| Crystal | Method | W_sep [J/m2] | Smallest cross-interface atomic separation [angstrom] | Potential step due to the interface dipole [eV] |
|---|---|---|---|---|
| GeTe(100) [Fm-3m] deposited on CrN(100) [Fm-3m] | r²SCAN+rVV10 | 1.03 | 2.80 | 0.02 |